Calculations on a perovskite (SrZrO<sub>3</sub>)_8 cell with In occupying 1 and Ta occupying 1 of the Zr positions (lowest arrangement found, stress-free, space group P-1) with DD-PBE0 on r2SCAN+rVV10 geometries (remark: not checked against measurements) yield a computed E<sub>g</sub> of 5.09 eV. With r2SCAN+rVV10, we obtain for the reaction Si-C + HBr → Si-Br + H-C of one molecule with one Si-C bond in hydrogen-free silicon oxycarbide glass with 9 atomic percent carbon (simulated as Si<sub>42</sub>C<sub>10</sub>O<sub>64</sub>) (at one 1.89 Å bond picked as typical, with the attacked Si bonded to 3 O and 1 C, and the leaving C to 4 Si at angles of 107°, 114° and 117° to the bond, in the product) (remark: the glass is a bond-switching model; the molecule splits at another bond first) a Si–C distance for the scissile bond (attacked to departing atom) of 3.08 Å, a distance between the attacked Si and the Br of the molecule of 2.32 Å, a distance d(Br–H) between the molecule's Br and the H being transferred of 2.58 Å and a C···H distance (leaving atom to transferred atom) of 1.08 Å. Calculations on the W adatom on pseudomorphic 2 ML Cu/Ir(111) with r2SCAN+rVV10 (remark: the adatom is metastable, as it's lower once it enters or rearranges the surface; it's partly embedded in the top layer; functionals disagree on its spin; the added element's arrangement is assumed) yield a shortest distance to an Cu atom at the most stable adsorption site of 2.36 Å, a h<sub>ad</sub> at the global-minimum site (zero at the clean surface's outermost atom) of 0.87 Å, a net Bader charge at the lowest-energy adsorption site of 0.41 e and an unsigned Hirshfeld spin moment of the adatom in its ground-state adsorption site of 2.03 Bohr magnetons. With HSE06 hybrid DFT, we obtain for Ir replacing Zr in monoclinic zirconium dioxide [P2<sub>1</sub>/c] (charge +1, spin 1, about C1 symmetry, nucleus: O with 1 Ir at 1.98 Å and 3 Zr at 2.22 to 2.39 Å, 1.98 Å from the atom with the most spin) (remark: the ground state is unsure) a ¹⁷O A-tensor eigenvalue of smallest magnitude of 6.16 MHz, an oxygen-17 hyperfine interaction tensor eigenvalue with the middle absolute value of -9.12 MHz, a ¹⁷O HFC principal value A<sub>ii</sub> (greatest in magnitude) of -17.7 MHz and a core-polarization contribution to the ¹⁷O isotropic hyperfine coupling constant of 8.78 MHz. With r2SCAN-D4/SMD//B3LYP-D4, we obtain for the oxidative reaction of CH3C(O)OOH with the Si–H bond of Si(SiH<sub>3</sub>)(OH)<sub>2</sub>–H (a molecular model of silicon) in aqueous medium (3 further explicit waters, etchant at 1 mol/L, multistep oxidation) (remark: this method missed its lab check) a ΔG(INT) vs. separated reactants (adduct, 25 °C) of 40.6 kJ mol⁻¹ and a ΔG(isolated reactants → TS2) at 25 °C (H-O forms while Si-H and O-O break in TS2) of 48.5 kJ mol⁻¹. With r2SCAN meta-GGA, we obtain for Bi replacing Zr in orthorhombic PZO (remark: this charge state isn't settled) a net atomic charge of Bi from Bader analysis, defect charge state +1 of 2.64 e, a net atomic charge of Bi from Bader analysis, defect charge state -1 of 1.97 e and a net atomic charge of Bi from Bader analysis, defect charge state -3 of 1.43 e. Calculations on CH<sub>3</sub>CHCH<sub>2</sub>_ads → CH<sub>2</sub>CHCH<sub>2</sub>_ads + H_ads on aluminum-terminated Ni<sub>2</sub>Al<sub>3</sub>(10-11) with rev-vdW-DF2 (remark: not checked against measurements) yield an energy of reaction with all species adsorbed separately of -0.09 eV. With HSE06-D3//r2SCAN+rVV10, we obtain for EtSH adsorbed on amorphous Si3N4 with 4.3 F and 4.3 NH per nm² (coverage 0.86 per nm², intact) (remark: not checked against measurements; one small patch, and a learned potential made the glass; the surface is metastable, as it has a lower form) an adsorption energy, negative when adsorption is favourable of -0.66 eV. With RPBE//r2SCAN+rVV10, we obtain for the etch step *Ir + *OH + HBr(g) → *Ir-Br + H2O(g) (HBr turning OH into H2O; once the site has reacted with 1 HBr) on bare IrO2(110) (1.20 nm² cell) (remark: not checked against measurements) a ΔE<sub>r</sub> from isolated reactants to desorbed products of 0.35 eV, an energy of reaction at the most favorable site found, from isolated reactants to desorbed products of -0.26 eV and a ΔE from separated reactants to adsorbed products, prior to desorption of -1.14 eV. Calculations on a W atom (bonded to 1 H at 1.88 Å and 5 Se at 2.49 to 2.53 Å; bonded to the added H; 3.1 Å into the monolayer WSe2 from the other interface) at a Se vacancy with added 2 H (charge -1; spin moment 1 μB; 2.0 Å into the monolayer WSe2 from the interface) in a stack of HfO<sub>2</sub> (amorphous) on WSe<sub>2</sub> (monolayer) with PBEsol ΔSCF on HSE06+D3(BJ) geometries (remark: atoms' shifts narrowly missed their lab check; one small model of the interface) yield a ΔE<sub>B</sub>^initial(W 4f) vs. the same atom without the defect of -0.57 eV and a core-hole screening contribution to the W 4f shift with respect to the same atom in the absence of the defect of 0.01 eV. With rev-vdW-DF2, we obtain for the band of the O-H stretch of weakly hydrogen-bonded OH bonded to Si (the higher in wavenumber of 2 such; 2 modes per cell) at the reacting site before the step O-H* + SiMe2(NMe2)2 → O-SiMe(NMe2)2* + CH4 on OH-terminated α-cristobalite SiO<sub>2</sub>(101) with 4.9 single Si-OH groups per nm² (1.6 nm² cell) an avg. bond length (stretching bonds) of 0.976 Å. With harmonic transition-state theory on rev-vdW-DF2, we obtain for the reaction Hf(N(CH3)2)2(NH3)(Cp)* → Hf(HN(CH3)2)(N(CH3)2)(NH2)(Cp)* on Hf/N-terminated HfN(100) (remark: this method missed its lab check on barriers; a much lower path may exist; further bonds break past the saddle) a lg(k<sub>fwd</sub>/s⁻¹) at 200 °C of 0.9, a lg(k<sub>fwd</sub>/s⁻¹) at 300 °C of 3.0, a lg(k<sub>fwd</sub>/s⁻¹) at 400 °C of 4.5 and a log10 of the reverse rate constant in s⁻¹ at 300 °C of -2.5. With harmonic transition-state theory on r2SCAN+rVV10//rev-vdW-DF2, we obtain for CH<sub>3</sub>CHCH_ads → CH<sub>2</sub>CHCH_ads + H_ads on aluminum-terminated NiAl(100) (remark: the same calculation in rev-vdW-DF2 missed its lab check on barriers) a lg(k<sub>fwd</sub>/s⁻¹) at 200 °C of 3.5, a lg(k<sub>fwd</sub>/s⁻¹) at 300 °C of 5.1, a lg(k<sub>fwd</sub>/s⁻¹) at 400 °C of 6.3 and a log10 k<sub>b</sub> (s⁻¹ per site, unit coverages) at 300 °C of 0.8. Calculations on the reaction TiCpCl3* → Ti(cyclo[CCHCHCHCH])Cl3* + H* on Si-terminated C54-TiSi2(111) precovered with 5.1 I per nm² (1.36 nm² cell) with RPBE//rev-vdW-DF2 (remark: the barrier may be too high, as the path starts above the reactants' lowest state; the surface itself rearranges; the layer rearranges into a higher form than its reference, and a lower one may exist; the reactant is unbound in this method, so this means little) yield an intrinsic activation energy of the surface step, from the adsorbed reactant of 2.66 eV. Calculations on the oxalic-acid wet-etch step cleaving the Zr-O bond of Zr(OH)<sub>3</sub>-OZr(OH)<sub>3</sub>, a cluster representing ZrO<sub>2</sub>, in water (3 further explicit waters, etchant at 1 mol/L, an alternative to the lowest path found, a path on which the metal first binds the new group) with ωB97M-V/C-PCM//B3LYP-D4 (remark: this method missed its lab check; the vibrations don't confirm a saddle; the metal has fewer neighbors than in many solids, so may react far more easily than its film; the metal may hold too few waters; ωB97M-V's barriers on metals are below measured ones; forms with a further bridge, which can be much lower, were left out) yield a Δ‡G at 25 °C (greatest increase from the reactants or any preceding local minimum) of 76.3 kJ mol⁻¹. With r2SCAN ΔSCF on r2SCAN+rVV10 geometries, we obtain for a surface In atom (bonded to 3 P, and to O of the adsorbate; 0.4 Å below the adsorbate-free surface's top heavy atom) beside reacted H2O2 (split into O (on P) and H2O (on In)) on clean InP(110) surface (coverage 0.68 per nm²) (remark: its lab check passed, but had no case like this; other products may be lower) an E<sub>B</sub>(In 3d5/2) − E<sub>B</sub>(substrate In 3d5/2) of -0.02 eV, an In 3d5/2 core-level shift excluding final-state screening, relative to the same line of the substrate of -0.31 eV and a final-state relaxation term in BE(In 3d5/2) − BE(substrate In 3d5/2) of 0.29 eV. Calculations on an O atom (bonded to 4 In; 3.87 Å from the defect) at an O vacancy (charge 0; the missing O was bonded to 3 In; nearest metals In at 1.7 Å, In at 2.3 Å, In at 2.5 Å, In at 3.0 Å and In at 3.2 Å) in a-In-Zn-O (cation ratio In:Zn = 2:1) with HSE06 on r2SCAN geometries (remark: such values missed their lab check; a learned potential made the glass; the structure isn't a minimum in HSE06) yield a ¹⁷O NMR quadrupolar coupling parameter C_Q of 2.95 MHz. Calculations on SiH<sub>2</sub>Cl<sub>2</sub> adsorbed on GaN(0001) with 3/4 ML Cl (three Cl per four top Ga atoms) (coverage 0.95 per nm², intact) with r2SCAN+rVV10 (remark: the slab has an unscreened polarization field) yield an energy cost of deforming the surface to its adsorbed geometry of 0.00 eV, an energy cost of distorting the adsorbate from its free geometry to its adsorbed geometry of 0.00 eV, an interaction energy of the deformed adsorbate and surface of -0.29 eV, an E<sub>c</sub>^nl contribution to E<sub>ads</sub> of -0.21 eV, a change in zero-point vibrational energy on adsorption of 0.01 eV and a highest normal-mode wavenumber of the adsorbate in the harmonic approximation of 2280 cm⁻¹. With r2SCAN on HSE06 geometries, we obtain for a complex of Y replacing Al and Zn replacing Al in alpha-aluminum oxide [R-3c] (charge 0, spin 1/2, about C1 symmetry, nucleus: Y with 8 O at 2.07 to 3.04 Å, part of the defect, 4.19 Å from the atom with the most spin) a N↑ − N↓ in the atom's Voronoi cell of 0.008 electrons. Calculations on migration of the Ti interstitial in zirconium monocarbide (ZrC) [Fm-3m] with RPBE on r2SCAN geometries (remark: not checked against measurements) yield a migration energy for three-dimensional diffusion of 1.61 eV and a solution energy at the highest saddle point, relative to bulk Ti of 7.72 eV. Calculations on N on Ge's site next to a vacancy of Ge in diamond-cubic Ge [Fd-3m] (at the measured lattice, charge 0, spin 1/2, about Cs symmetry, nucleus: Ge with 3 Ge at 2.45 to 2.47 Å, with the most spin) with DD-PBE0 on HSE06 geometries (remark: probably depends on the cell's size; sensitive to the k-mesh) yield a N↑ − N↓ in the atom's Voronoi cell of 0.274 electrons. Calculations on layered hexagonal (held flat) Al0.75Sc0.25N with Mg on 2.08% of the cation sites and Hf on 2.08% of the cation sites (stress-free, one quasi-random Al34Sc12HfMgN48 cell) with r2SCAN+rVV10 yield an effective coordination number (ECN) of Al of 4.5, a mean bond length of aluminum atoms of 1.969 Å, an effective coordination number (ECN) of Sc of 4.9, a mean bond length of scandium atoms of 2.106 Å, an effective coordination number (ECN) of Mg of 4.7 and a mean bond length of magnesium atoms of 2.079 Å. With a mean-field microkinetic model on rev-vdW-DF2 (worse than guessing on published processes), we obtain for thermally activated (plasma-free) ALD of CoSi<sub>2</sub> on CoSi<sub>2</sub>(110) exposing both Co and Si, exposures in the order Co(CH<sub>2</sub>CHCH<sub>2</sub>)(CO)<sub>3</sub>, Si<sub>2</sub>Cl<sub>6</sub>, H<sub>2</sub> (doses: 10 Pa for 2 s then 100 Pa for 10 s then 100 Pa for 10 s, with 5 s purges) (remark: this model missed its lab check; the model has no sink for the precursor's carbon, so any that stays limits growth; no growth of CoSi2, with solid C favoured; that may be false, as this functional puts deposition too far uphill) a net growth per cycle of cobalt at a deposition temperature of 200 °C of 0.0097 atoms/nm², a net growth per cycle of silicon at a deposition temperature of 200 °C of 0.0098 atoms/nm², a net growth per cycle of cobalt at a deposition temperature of 300 °C of 0.031 atoms/nm² and a net growth per cycle of silicon at a deposition temperature of 300 °C of 0.062 atoms/nm². Calculations on an isolated slab with 6 metal-atom layers built from bulk antipolar Pbca Hf<sub>0.5</sub>Zr<sub>0.5</sub>O<sub>2</sub> in the (010) orientation (indexed on a 10.0 × 5.2 × 5.1 Å cell, Hf and Zr in alternate planes, at -3% biaxial strain, bare) with LDA on r2SCAN+rVV10 geometries (remark: not checked against measurements) yield an abs. face-to-face vacuum-level offset of 0.01 eV.